First-principles data

(101)-oriented alpha-cristobalite SiO2 with 4.9 Q3 Si-OH surface sites per nm², band of the torsion of OH bonded to Si (mixed with the rock of CH3 bonded to N; the higher in wavenumber of 2 such; one mode per cell) at the reacting site after the step Al-O-H* + Hf(NMe2)4 → Al-O-Hf(NMe2)3* + HNMe2 (earlier: AlMe3 monomer binds at O-H and loses Me as CH4, then H2O replaces the grafted group's Me with OH, releasing CH4 (twice)), 1.6 nm² cell by r2SCAN+rVV10 (remark: the product may have lower forms) → contribution of the assigned motion to the band 45 %
bare Mo(110), band of the bend of CH bonded to two C and Mo (mixed with the C-C stretch of CH bonded to two C and Mo; the highest in wavenumber of 6 such; one mode per cell) at the reacting site after the step aniline → NHPh* + H* (aniline dissociates at a bond to H), 1.1 nm² cell by r2SCAN+rVV10 (remark: the product may have lower forms) → contribution of the assigned motion to the band 56 %
OH-covered monoclinic HfO2(-111) (2.3 terminal OH nm⁻², 2.3 bridging OH nm⁻²), band of the Hf-F stretch of F bonded to Hf and Mo (mixed with the skeletal bend at Mo bonded to five F and two O; Hf-O stretch of OH bonded to two Hf; the lower in wavenumber of 2 such; one mode per cell) at the reacting site before the step O-MoF5* + H2O → O-MoF4(OH)* + HF (earlier: MoF6 binds at O-H and loses F as HF), 1.3 nm² cell by r2SCAN+rVV10 (remark: other bonds also changed, which the equation doesn't show; less sure, as it couples to atoms that were held) → contribution of the assigned motion to the band 39 %